DFT results

F⁻ attack on a Ge(OH)3-OGe(OH)3 cluster representing GeO2 with Ge–O bond rupture in aqueous medium, plus 4 explicit H2O, etchant conc. 1 M, proceeding associatively by ωB97M-V/C-PCM//B3LYP-D4 (remark: this method missed its lab check) => G_rel of the product complex (25 °C, reference: infinitely separated reactants) -14.8 kJ/mol
ordered Hf0.5Zr0.5O2 (Pc, monoclinic), complex formed by Hf-site La and O-site F, ordered alloy, ground-state structure in each charge state by DD-r2SCAN (remark: not checked against measurements) => relaxation volume in charge state -1 with the Fermi level at the valence band maximum 16.6 Å3, relaxation volume for q = -1, EF at the CBM 14.5 Å3